Computed values

ωB97M-V/SMD//B3LYP-D4 predicts that the first transition state in the aqueous cleavage of the In-N bond of InF2(H2O)-NHIn(OH)2(H2O) (a cluster model of InN) by H2O2 (keeping its O-O bond) (3 further explicit waters, etchant at 1 mol/L, a path on which the metal first binds the new group; at this point: In-O forms) has a WBI(In–N_leaving) of 0.49, an intrinsic atomic orbital (IAO) charge on the In center of 1.60 e, a net atomic charge of the leaving N from IAO population analysis of -1.00 e and a Wiberg index of the developing In···O bond of 0.06.